First-principles data

isolated system of one neutral sulfur atom and one neutral tungsten atom, lowest potential curve found, separated-atom asymptote set to zero by scalar-relativistic Hartree-Fock (remark: not checked against measurements; lacks spin-orbit coupling, which matters here) -> interaction energy (1.5 Å apart) 13.13 eV, interaction energy (1.6 Å apart) 7.306 eV, interaction energy (1.8 Å apart) 0.949 eV, interaction energy (2 Å apart) -1.384 eV
a-In-Ga-Zn-O (In:Ga:Zn = 1:1:2) containing an H_i defect, total charge -1, r(H–Zn) = 1.73 Å, r(H–In) = 1.97 Å, r(H···O) = 2.64 Å to the nearest O by r²SCAN (remark: a learned potential made the glass; this method's wavenumbers just missed their lab check) -> highest harmonic wavenumber of H 1367 cm-1, Bader charge of H -0.46 e
gas-phase ion-pair formation e⁻ + AlCl2(OMe) → AlCl2⁻ + OCH3⁺ (rearranged) + e⁻ by CCSD(T)//ωB97X-D3(BJ) (remark: not checked against measurements) -> thermochemical threshold energy at 0 K 9.72 eV
zinc-blende GeSi, Ca incorporated on the Ge sublattice, chemically ordered cell, net defect charge -2, Ca relaxes away from the substitutional site by r²SCAN (remark: rough, as an atom is too loosely held to be harmonic) -> stretching force constant between Ca and Si (the 3 nearest Si among the neighbors of Ca and of its starting site) 4.6 eV/Å², stretching force constant between Ca and Si (the 4th nearest Si among the neighbors of Ca and of its starting site) 3.7 eV/Å²
aluminum (110) surface, bare before adsorption, with 6.7 × 10¹⁴ S atoms/cm² adsorbed, 0.90 nm² slab cell by r2SCAN+rVV10 (remark: a rebuilt layer, which a real surface needn't reach) -> mean Bader charge (added S bonded to 3 Al) -1.63 e, mean S-Al bond length (added S bonded to 3 Al) 2.343 Å
isolated system of one neutral germanium atom and one neutral platinum atom, lowest potential curve found, separated-atom asymptote set to zero by scalar-relativistic ωB97M-V (remark: not checked against measurements) -> interaction energy (0.35 Å apart) 8598.5 eV, interaction energy (0.4 Å apart) 5881.2 eV, interaction energy (0.45 Å apart) 4150.9 eV, interaction energy (0.5 Å apart) 2975.4 eV, interaction energy (0.6 Å apart) 1555.9 eV, interaction energy (0.7 Å apart) 863.6 eV
(111) surface of TiN with a full oxygen overlayer where the next nitrogen layer would lie and hydrogen on every third oxygen atom, C atom (in C7H18NSi, which has no bond to the surface; bonded to 3 H and Si; C-Si 1.87 Å) of reacted trimethyl(pyrrolidino)silane (turned into C7H18NSi (with H from the slab, with no bond to the surface)), surface coverage 1.08 nm⁻² by r2SCAN on r2SCAN+rVV10 geometries (remark: an idealized termination; other products may be lower) -> Bader charge of C (ground state) -0.70 e
amorphous SiO2 with 4.1×10¹⁴ OH/cm², reaction O-H* + SiMe3(OMe) → O-SiMe3* + MeOH (SiMe3(OMe) = methoxytrimethylsilane), in-plane cell area 1.45 nm² by r2SCAN+rVV10 (remark: this method missed its lab check on barriers; one patch of a glass that a learned potential made; the slab has a lower form) -> activation barrier (from the adsorbed state) 1.44 eV, transition-state energy (relative to the separated reactants) 0.40 eV
Pt substituting for one Al atom in the top layer of Al/Ir-terminated IrAl(110) by BEEF-vdW on rescaled rev-vdW-DF2 geometries (remark: the same calculation in rev-vdW-DF2 missed its lab check on pure metals) -> substitution energy (Pt taken from solid Pt, Al returned to solid Al) 2.07 eV, segregation energy (from the like site 4.4 Å deep, negative if this site is favored) -1.32 eV
breakdown of CHNH2 already adsorbed on Al/Ni-terminated NiAl(110) into NH2* and CH* by optB88-vdW//rev-vdW-DF2 (remark: not checked against measurements) -> reaction energy (each species adsorbed separately) -0.48 eV
α-Al2O3 (space group R-3c), Ce incorporated on the Al sublattice, defects of charge +1, no scattering by free electrons or holes, mean over crystal directions by HSE06 (partly with r2SCAN force constants) + T-matrix and Boltzmann transport (remark: the same calculation in r2SCAN missed its lab check on dopants that give free carriers; the defect's scattering is probably a little low; may not be converged in the phonon mesh) -> lattice thermal conductivity at 300 K (1e17 defects/cm³) 37.3 W/(m K), lattice thermal conductivity at 300 K (1e18 defects/cm³) 36.9 W/(m K), lattice thermal conductivity at 300 K (1e19 defects/cm³) 34.4 W/(m K), lattice thermal conductivity at 300 K (1e20 defects/cm³) 24.5 W/(m K), lattice thermal conductivity at 300 K (1e21 defects/cm³) 10.1 W/(m K)
solid Ti(C5Me5)(C7H15N2)(Me)2 (C7H15N2 has SMILES CCN=C[N-]C(C)(C)C), molecular crystal, space group P21/c, 4 formula units per primitive cell, hypothetical packing copied from the Zr analogue, an ordered model of a disordered crystal by r2SCAN+rVV10//rev-vdW-DF2 (remark: the same calculation in rev-vdW-DF2 missed its lab check on differences between like compounds) -> static sublimation energy (no vibrations) 132.9 kJ/mol, sublimation enthalpy at 298 K (estimated as the static energy minus 2RT) 127.9 kJ/mol
LuAu2 (space group I4/mmm), r2SCAN structure by PBEsol + Boltzmann transport with a constant mean free path (remark: not checked against measurements) -> transverse orbital magnetoresistance Δρ/ρ (averaged over three axes, with field times mean free path at 100 T nm) 0.59 %, transverse orbital magnetoresistance Δρ/ρ (averaged over three axes, with field times mean free path at 1000 T nm) 20 %, longitudinal orbital magnetoresistance Δρ/ρ (averaged over three axes, with field times mean free path at 100 T nm) 0.27 %, longitudinal orbital magnetoresistance Δρ/ρ (averaged over three axes, with field times mean free path at 1000 T nm) 11 %
Si on Zr's site in a stack of orthorhombic Hf0.5Zr0.5O2 between TiN(111) electrodes with 5.6 more O per nm², 3.2 Å from the electrode's outer plane at interface 2, in the orthorhombic Hf0.5Zr0.5O2, at a site bonded to 6 O, 6.3×10¹³ per cm² by GGA-PBEsol (remark: one site in one model; the oxide holds a little charge at the Fermi level; only its sign was checked against measurements) -> shift of the electron barrier (positive if the effective work function rises) -0.01 eV
beta-Ga2O3, Be incorporated on the Ga sublattice adjacent to S incorporated on the O sublattice, charge +3, at a 6-fold site of Ga and a 4-fold site of O, C1 but nearly Cs symmetry, local vibrational mode: the 2nd highest of 3, an asymmetric O-S-O stretch by HSE06 at r2SCAN's lattice (remark: its lab check passed, but had no case like this; the structure may be metastable in r2SCAN) -> harmonic wavenumber 940 cm-1
gaseous tetraethoxozirconium (Zr(OEt)4), Zr atom (bonded to 4 O), free gas-phase molecule by RPBE ΔSCF on r2SCAN+rVV10 geometries (remark: its lab check passed, but lacked some of these elements; its calibration, in a metal, may not carry over; less sure for a transition metal in a compound) -> core-level Zr 3d5/2 binding energy (from the vacuum level, calibrated to one measured line) 186.44 eV
splitting of surface-bound SiN into adsorbed nitrogen and silicon atoms on Si-terminated tetragonal MoSi2(112) by optB88-vdW//rev-vdW-DF2 (remark: the same calculation in rev-vdW-DF2 missed its lab check; the surface itself rearranges; the saddle has no imaginary mode on a rigid slab) -> activation barrier from the adsorbed reactant 0.63 eV
zirconium film strained to the in-plane lattice constant of bare ZrN(100) by RPBE (remark: the same calculation in r2SCAN+rVV10 missed its lab check on wetting; the program warned about an electronic state) -> energy per atom to add monolayer 3 from the unstrained bulk metal 0.02 eV
wurtzite GaN with Mg on 4.17% of the cation sites and Ta on 2.08% of the cation sites, stress-free, one quasi-random Ga45Mg2TaN48 cell by r2SCAN+rVV10 (remark: not checked against measurements) -> static permittivity perpendicular to c (at fixed strain) 9.72, static permittivity along c (at fixed strain) 10.88
Y3NiAl3Ge2 (space group P-62m), at the r2SCAN equilibrium geometry by r2SCAN + spin-orbit coupling + Boltzmann transport with a constant relaxation time (remark: the same calculation in r2SCAN missed its lab check on Hall coefficients for a constant mean free path; a component's sign depends on the scattering that is assumed) -> ordinary weak-field Hall coefficient at 295 K (negative if electron-like) (field along a) 0.302 ×10⁻¹⁰ m³/C, ordinary weak-field Hall coefficient at 295 K (negative if electron-like) (field along c) -1.91 ×10⁻¹⁰ m³/C, ordinary weak-field Hall coefficient at 295 K (negative if electron-like) (averaged over directions) -0.435 ×10⁻¹⁰ m³/C
gaseous AlMe(SMe)⁻, singlet, anion of: (methanethiolato)(methyl)aluminium by ωB97X-D3(BJ) -> Hirshfeld charge on the Al atom -0.18 e, Hirshfeld charge on the methyl ligand -0.38 e, Hirshfeld charge on the methanethiolato ligand -0.45 e
acetic acid adsorbed on fluorinated wurtzite ZnO(10-10), with 11.9 F per nm², adsorbed as the whole molecule, 0.75 per square nanometre by r2SCAN+rVV10 (remark: the surface is metastable, as it has a lower form) -> deformation energy of the surface 0.86 eV, deformation energy of the adsorbate 0.50 eV, interaction energy of the deformed adsorbate and surface -2.79 eV, nonlocal dispersion term of the adsorption energy -0.35 eV
InGaZnO4 (amorphous, low density, 5.24 g/cm³), O atom (bonded to 1 In, 1 Ga and 2 Zn at 1.94 to 2.20 Å), quenched structure 7, no defects by LAK on r2SCAN geometries (remark: such values missed their lab check; a learned potential made the glass) -> quadrupole coupling C_Q of ¹⁷O 2.60 MHz
AlSb (space group F-43m), B incorporated on the Sb sublattice, net charge -2 per defect, number density 1 x 10^20/cm^3, scattering by free charge carriers excluded by PBEsol (partly with r2SCAN force constants) + T-matrix and Boltzmann transport (remark: the same calculation in r2SCAN missed its lab check on dopants that give free carriers) -> mean phonon-defect scattering rate from the mass change alone (0.5 THz) 0.064 ns⁻¹, mean phonon-defect scattering rate from the mass change alone (1 THz) 1.0 ns⁻¹, mean phonon-defect scattering rate from the mass change alone (1.5 THz) 8.2 ns⁻¹, mean phonon-defect scattering rate from the mass change alone (2 THz) 33 ns⁻¹, mean phonon-defect scattering rate from the mass change alone (3 THz) 140 ns⁻¹